Y5Rh2Sb (space group I4/mcm)
functional: DFT-r2SCAN
plasma frequency: 2.25 eV
rms Fermi velocity: 2.42 ×10⁵ m/s
resistivity times mean free path: 25.4 ×10⁻¹⁶ Ω m²
lowest plasma frequency: 2.19 eV
highest plasma frequency: 2.34 eV
resistivity times mean free path along best axis: 24.3 ×10⁻¹⁶ Ω m²

K2Pu2I2Cl5 (space group I4/mmm)
functional: r2SCAN+rVV10
magnetic moment: 0.00 μB per atom

intermetallic Sr3Ag2Zn2 (space group #12)
functional: DFT-r2SCAN
colour CIELAB (L*): 85
colour CIELAB (a*): -1
colour CIELAB (b*): 4
colour CIELAB (C*): 4

LiGeVO5 (space group #11)
functional: DFT-r2SCAN
nearest neighbours (V–O): 1.60 Å
nearest neighbours (Ge–O): 1.74 Å
nearest neighbours (Li–O): 2.00 Å

G-phase Zr6Ni7Al16
functional: DFT-r2SCAN
interband ε2 (0.5 eV): 41
interband ε2 (0.75 eV): 30
interband ε2 (1 eV): 20
interband ε2 (1.25 eV): 27
interband ε2 (1.5 eV): 29
interband ε2 (2 eV): 26

Sr2CuUS5 (space group Cmc21)
functional: DFT-r2SCAN
volume: 23.6 Å³ per atom

rhodium platinum antimonide (RhPtSb4) (space group #14)
functional: DFT-r2SCAN
plasma frequency: 3.39 eV
rms Fermi velocity: 4.38 ×10⁵ m/s
resistivity times mean free path: 20.7 ×10⁻¹⁶ Ω m²
lowest plasma frequency: 3.15 eV
highest plasma frequency: 3.65 eV
resistivity times mean free path along best axis: 18.3 ×10⁻¹⁶ Ω m²

AuSn2As3 (space group Cc)
functional: r2SCAN+rVV10
plasma frequency: 1.32 eV
rms Fermi velocity: 4.79 ×10⁵ m/s
resistivity times mean free path: 142 ×10⁻¹⁶ Ω m²
lowest plasma frequency: 0.95 eV
highest plasma frequency: 1.72 eV
resistivity times mean free path along best axis: 85.8 ×10⁻¹⁶ Ω m²